* amorphous In-Ga oxide (In:Ga = 1:5), 108 O atoms, defect-free, quenched sample 1: r2SCAN (remark: not checked against measurements; a learned potential made the glass) standard deviation over atoms of the initial-state O 1s shift 0.36 eV, lowest initial-state O 1s binding-energy shift (relative to their mean) -0.89 eV, highest initial-state O 1s binding-energy shift (relative to their mean) 0.76 eV